Simulation summary

amorphous Ga-Zn mixed oxide with a molar Ga-to-Zn ratio of 2:1, O atom (bonded to 2 Ga and 1 Zn at 1.83 to 2.10 Å), quenched sample no. 6, free of defects | HSE06 on r²SCAN geometries (remark: such values missed their lab check; a learned potential made the glass) | quadrupole coupling C_Q of ¹⁷O: 5.13 MHz